crystal & symmetry & functional & E_form [eV per atom] \\
\hline
intermetallic CsK4AuSn4 & I-4 & r2SCAN & -0.36 \\
ruthenium vanadium fluoride RuVF6 & R-3 & r2SCAN+rVV10 & -2.58 \\
strontium platinum titanium oxide Sr2PtTiO6 & I4/m & HSE06 & -2.42 \\
silver tantalum sulfide AgTaS3 & Cmcm & r2SCANh & -0.83 \\
intermetallic MnBe4Zn & F-43m & r2SCAN & -0.09 \\
rubidium tin fluoride RbSnF3 & R-3 & r2SCAN+rVV10 & -2.71 \\
Mg2NiRu3Sn2 & R3m & r2SCAN & -0.19 \\
Eu2SiSe4 & P21 & r2SCAN & -1.56 \\